Task: estimate the LAK result for the (100) surface of HPbOBr [Pnma] (10.9 Å film).
Answer: theoretical lowest direct bandgap 3.596 eV

Task: estimate the WC result for a neutral Zn vacancy (V_Zn) in trigonal Mg₂CdZnTe₄ [P3m1] (32-atom supercell, referenced to the pure elements) (remark: doubtful: it includes the strain energy of another functional's geometry).
Answer: E_form 2.20 eV

Q: What does rev-vdW-DF2 give for As substituting for Te (As_Te) (next to 3 Sc) in rhombohedral ScGeSbTe₄ [R3m] (1 out of 16)?
A: The a is 4.161 angstrom, the c-axis length is 41.05 angstrom, the avg. dopant–NN distance (3 neighbors) is 2.673 angstrom and the volumetric strain based on volume per atom is -2.159 %.

Task: estimate the r2SCAN+rVV10 result for a neutral O vacancy (V_O) (site 2 of 2) in tetragonal CaPbMo₂O₈ [I4̄] (24-atom supercell, referenced to the pure elements) (remark: doubtful: it includes the strain energy of another functional's geometry).
Answer: E_form 5.24 eV

Task: estimate the MACE-MPA-0 (machine-learned potential) result for hexagonal In(101̄0) [P6₃/mmc] (t_film = 5.8 Å) (remark: doubtful).
Answer: E_surf 0.33 J/m2
In experiments on In (I4/mmm), the mean surface energy is 0.63 J/m² (generally measured just below melting point).

Q: What does PET-OMat-S (machine-learned potential) give for a neutral N interstitial defect (Nᵢ) in hexagonal TaWCo₆ [P6̄m2] (24-atom supercell, referenced to the pure elements)?
A: The E_form is 0.34 eV.

Task: estimate the PBE+D3(BJ) result for the (11-20) surface of Ga2NP [P3m1] (5.3 Å film).
Answer: valence band maximum below the vacuum level 5.40 eV

Task: estimate the r2SCAN result for Sb substituting for Pb (Sb_Pb) in trigonal PbSn₂SSe₂ [P3m1] (1 out of 4).
Answer: a 4.290 angstrom, c-axis length 10.36 angstrom, avg. dopant–NN distance (6 neighbors) 2.928 angstrom and volumetric strain based on volume per atom 0.506 %

Task: estimate the PBEsol result for rhombohedral Sn₂CGe [R3m].
Answer: a 3.896 angstrom, c-axis length 19.92 angstrom, mass per unit volume 6.129 g/cm^3, average distance from each atom to its closest neighbor 2.318 angstrom and average distance from Sn to the nearest atom 2.264 angstrom

Task: estimate the r2SCAN result for tetragonal SrPd₂As₂(1 0 0) [I4/mmm] (t_film = 6.5 Å).
Answer: work function 3.88 eV

Task: estimate the HSE06@PBE result for tetragonal Cs₂SnBrCl₅ [I4mm].
Answer: theoretical energy band gap 3.44 eV

Task: estimate the GFN1-xTB (tight binding) result for Sb substituting for S (Sb_S) (site 2 of 4) in orthorhombic Mo₃ReS₈ [Imm2] (doped with 6.25% antimony) (remark: doubtful: it relaxed to a cell whose proportions differ from the given one's by over 8%).
Answer: density of states within about 0.4 eV of the Fermi energy 0.179 states/eV per atom

Q: What does LDA give for In2SeS [P-3m1]?
A: The bulk modulus B is 33 GPa.

Task: estimate the PBEsol result for rhombohedral MgGeN₂(112̄0) [R3m] (t_film = 8.0 Å).
Answer: E_surf 1.26 J/m2

Q: What does MACE-MPA-0+D3(BJ) (machine-learned potential) give for trigonal Sn₄SeS₇ [P3m1]?
A: The E_form is -0.53 eV/atom.

Task: estimate the MS2 result for monoclinic In₃Ga₃As₂P₃Sb [Pm] (remark: doubtful: it includes the strain energy of another functional's geometry).
Answer: mixing energy relative to In₃Ga₃As₅Sb and In₃Ga₃P₅Sb in the Pm structure 4.415 meV per atom

Task: estimate the LDA result for a 2D sheet of monoclinic HfZrAs₂Br₂ [P2/m] (1-layer).
Answer: density of states within about 0.2 eV of the Fermi energy 0.227 states/eV per atom

Task: estimate the optB88-vdW result for a neutral Sn-on-S antisite defect (Sn_S) (site 3 of 4) in hexagonal SnMo₃S₈ [P6̄m2] (36-atom supercell).
Answer: density of states within about 0.4 eV of the Fermi energy 0.264 states/eV per atom

Task: estimate the MACE-MPA-0 (machine-learned potential) result for orthorhombic TiO₂(0 0 1) [Pnma] (t_film = 18.0 Å) (remark: doubtful).
Answer: E_surf 0.84 J/m2
Measurements on TiO2 (rutile, P42/mnm) find a mean surface energy of 2.2 J/m² (calorimetry).

Task: estimate the PBE result for orthorhombic Zr₃C₂N [Immm].
Answer: cell volume per atom 12.8 Å3/atom

Task: estimate the vdW-DF result for the (110) surface of Li3As [Fm-3m] (6.5 Å film).
Answer: valence band maximum below the vacuum level 4.00 eV

Q: What does r2SCAN+rVV10 give for tetragonal TiWNi₂(1 1 0) [P4/mmm] (t_film = 7.5 Å)?
A: The density of states within about 0.2 eV of the Fermi energy is 0.966 states/eV per atom, the spin polarization near the Fermi level is 12.14 % and the largest atomic spin magnetic moment is 0.791 Bohr magnetons.

Q: What does PBE give for a (010) thin film of HfZrO₄ (~10 Å thick, indexed on the ordered crystal's axes, outermost O replaced by Se)?
A: The theoretical energy band gap is 1.92 eV.

Task: estimate the LDA result for tetragonal GeO₂(1 1 0) (t_film = 12.5 Å).
Answer: theoretical lowest direct bandgap 1.368 eV
As measured, bulk GeO2 (rutile, P42/mnm) has a band gap of 4.68 eV.